[HSE06-D3(BJ) on r2SCAN+rVV10 geometries] Ga2SSe (GaSe structure) bilayer, AbbA CbbC, layers ordered Se-Ga-Ga-S then S-Ga-Ga-Se going up, stacking listed bottom to top, anions in uppercase (remark: not checked against measurements; sensitive to the layer spacing, which this method didn't relax): energy referenced to the AbbA BaaB stacking configuration = -3.84 meV per unit cell
[rev-vdW-DF2] bilayer of GaSe-type Ga2SSe (S-Ga-Ga-Se from the bottom) on GaS in AbbA AccA stacking, stacking written from the bottom layer up, anion sites capitalized, lattice mismatch fully accommodated by strain (remark: not checked against measurements; sensitive to the choice of valence shells): energy referenced to the AbbA BaaB stacking configuration = 63.57 meV per unit cell, interlayer separation measured between the facing planes of atoms = 3.741 Å
[r2SCAN+rVV10] an antiparallel bilayer of GaSe-type AlS midway between AbbA BaaB and AbbA CbbC stacking, sites lettered from the bottom, anions in capitals (remark: not checked against measurements): energy referenced to the AbbA BaaB stacking configuration = 12.81 meV per unit cell, interlayer separation measured between the facing planes of atoms = 3.369 Å